Calculations on Ba2TaTiO6 in P4/mmm with PBEsol yield an E_f of -3.15 eV atom⁻¹. Calculations on monoclinic Ru2V3 in C2/m with PBEsol yield an E_f of -0.25 eV atom⁻¹. Calculations on rhombohedral CuPSeTe in R3m with LDA (remark: doubtful: it includes the strain energy of another functional's geometry) yield an E_f of 0.18 eV atom⁻¹. With HSE06, we obtain for Ba3SnO4 in Amm2 an E_f of -2.31 eV atom⁻¹. With PBEsol, we obtain for trigonal Se5Sn6Te in P-3m1 an E_f of -0.42 eV atom⁻¹. With PBEsol, we obtain for tetragonal IrSe2 in P42/mnm an E_f of -0.07 eV atom⁻¹. With PBEsol, we obtain for TaMo2 in Cmmm an E_f of -0.15 eV atom⁻¹. Calculations on monoclinic AgAuW16 in C2/m with SOGGA (remark: doubtful: it includes the strain energy of another functional's geometry) yield an E_f of 0.26 eV atom⁻¹. Calculations on tetragonal ordered Mg2Ga0.5In2.5 in P4/mmm with optB88-vdW (remark: doubtful: it includes the strain energy of another functional's geometry) yield an E_f of -0.06 eV atom⁻¹. With MACE-MPA-0 (machine-learned potential), we obtain for Nb4Mn4Ni4GaSi3 in P-43m an E_f of -0.24 eV atom⁻¹. With rVV10, we obtain for hexagonal Co3Ru in P-6m2 an E_f of 0.12 eV atom⁻¹. With RPA@r2SCAN, we obtain for tetragonal GaIn2Zr in I4/mmm an E_f of -0.38 eV atom⁻¹. Calculations on YTi2N3 in I4/mmm with RPA@r2SCAN yield an E_f of -1.61 eV atom⁻¹. With SevenNet-0 (machine-learned potential), we obtain for tetragonal ordered Ge0.5Sn0.5S0.25Te0.75 in P4/mmm an E_f of -0.18 eV atom⁻¹. Calculations on monoclinic Al2MgS2Se2 in C2 with r2SCAN yield an E_f of -1.27 eV atom⁻¹. With r2SCAN+D3(BJ), we obtain for hexagonal HgP2 in P63/mmc an E_f of 0.03 eV atom⁻¹. Calculations on tetragonal FeMn3Pt4 in P4/mmm with OFR2 (remark: not the ground state; doubtful: it includes the strain energy of another functional's geometry) yield an E_f of -0.34 eV atom⁻¹. Calculations on tetragonal Fe8Mo in I4/mmm with r2SCAN (remark: doubtful: it includes the strain energy of another functional's geometry) yield an E_f of 0.38 eV atom⁻¹. Calculations on trigonal MgS5SeZn5 in P3m1 with r2SCAN yield an E_f of -1.06 eV atom⁻¹. Calculations on cubic MgNSn3 in Pm-3m with HSE06 (remark: doubtful: it includes the strain energy of another functional's geometry) yield an E_f of 0.56 eV atom⁻¹. With SCAN+rVV10, we obtain for monoclinic GePtSiY in C2/m (remark: doubtful: it includes the strain energy of another functional's geometry) an E_f of -1.10 eV atom⁻¹. Calculations on hexagonal BPt2 in P63/mmc with RPA@r2SCAN yield an E_f of -0.15 eV atom⁻¹. With vdW-DF, we obtain for rhombohedral HgS5Sn4 in R-3m (remark: doubtful: it includes the strain energy of another functional's geometry) an E_f of -0.50 eV atom⁻¹. With PET-OMAD-S (machine-learned potential), we obtain for chalcopyrite AgAlS2 an E_f of -0.76 eV atom⁻¹.